First-principles data

When L12 Cu₃Pt ((111) biaxial strain, ε_∥ = +1.5%, ε_⊥ = 0) is calculated with DFT-PBEsol, the bulk resistivity × MFP, basal plane is 9.390 10⁻¹⁶ Ω m², the c-axis resistivity–mean free path product is 8.041 10⁻¹⁶ Ω m² and the average in-plane stress (σ_xx + σ_yy)/2 (tensile > 0) is 6.180 GPa. We ran DFT-r2SCAN on trigonal niobium tantalum nitride (NbTaN₂) (P3̄m1) (lattice parameters set to HfTaN₂ values) and found that its bulk resistivity × MFP, basal plane is 14.90 10⁻¹⁶ Ω m² and its c-axis resistivity–mean free path product is 21.36 10⁻¹⁶ Ω m². When Sr2N (R-3m) (on the lattice of Ca2N) is calculated with DFT-r2SCAN, the bulk resistivity × MFP, basal plane is 22.57 10⁻¹⁶ Ω m² and the c-axis resistivity–mean free path product is 105.6 10⁻¹⁶ Ω m². We ran DFT (LDA) on Ag (Fm-3m) (-0.75% biaxial strain in the (001) plane) and found that its bulk resistivity × MFP, basal plane is 8.243 10⁻¹⁶ Ω m², its c-axis resistivity–mean free path product is 8.164 10⁻¹⁶ Ω m², its energy relative to the unstrained structure is 0.426 meV/atom and its average in-plane stress (σ_xx + σ_yy)/2 (tensile > 0) is -0.782 GPa.